{"formula": "Pb2ZrTiO6", "sg": "R3m", "case": "Ni on Ti's site", "xc": "r2SCAN meta-GGA", "closest nickel–oxygen distance, charge state -2 [Å]": 2.04, "Δr(Ni) from the lattice site, q = -2 [Å]": 0.08, "closest nickel–oxygen distance, charge state -4 [Å]": 1.82, "Δr(Ni) from the lattice site, q = -4 [Å]": 1.19}
{"formula": "rutile GeO2", "sg": "P42/mnm", "case": "Ni interstitial defect (Ni_i)", "xc": "HSE06 hybrid DFT", "remark": "this charge state isn't settled", "closest nickel–oxygen distance, charge state +3 [Å]": 1.75, "closest nickel–oxygen distance, charge state +2 [Å]": 1.85, "closest nickel–oxygen distance, charge state +1 [Å]": 1.82}